Hf4GaC2As [P-6m2] | r²SCAN | density of states at the Fermi energy including spin-orbit interaction: 0.38 per eV per atom
CaAuSb [P6_3mc] | r²SCAN | density of states at the Fermi energy including spin-orbit interaction: 0.02 per eV per atom
Ni2SnS3 [P-3m1] | r²SCAN | density of states at the Fermi energy including spin-orbit interaction: 0.30 per eV per atom
MgPdTe [Pnma] | r²SCAN | density of states at the Fermi energy including spin-orbit interaction: 0.016 per eV per atom
Tl2AgSn3S8 [R3m] | r²SCAN+rVV10 | density of states at the Fermi energy including spin-orbit interaction: 0.28 per eV per atom
Ag4Bi3GeTe8 [R-3m] | r²SCAN+rVV10 | density of states at the Fermi energy including spin-orbit interaction: 0.27 per eV per atom
YbFeGe [C2/m] | r²SCAN | density of states at the Fermi energy including spin-orbit interaction: 2.08 per eV per atom
Y5Ga2Te [I4/mcm] | r²SCAN | density of states at the Fermi energy including spin-orbit interaction: 0.69 per eV per atom